DFT results

titanium platinum silicide Ti2PtSi2 in P4/mbm, #127 / MS-B86bl / enthalpy of formation -0.9 eV per atom
W2Mo4C5Si in P3m1, #156 / RPA@r2SCAN / enthalpy of formation -0.1 eV per atom
Hf2TiSSe5 in Cm / rVV10 (remark: doubtful: the gap is so narrow that the bands may be crossed or inverted) / calculated energy gap 0.0 eV
Ge5Si3 in R3m, #160, +1.2% uniaxial strain parallel to [11-20] / Tersoff (force field) / lowest zone-centre optic mode frequency (negative when imaginary) 78.31 cm⁻¹